Calculated properties

Crystal & Method & Remark & Reaction energy for separately adsorbed reactants and products [eV] \\
\hline
*COOH → *COH + *O over Ru(10-15) & r2SCAN+rVV10//rev-vdW-DF2 & not checked against measurements & -0.69 \\
the reaction MoF6* + AlH2* → MoF5* + AlH2F* on Mo(110) & RPBE//rev-vdW-DF2 & this method puts whole depositions too far uphill; an adsorbed state has a lower form, perhaps behind a barrier & -2.59 \\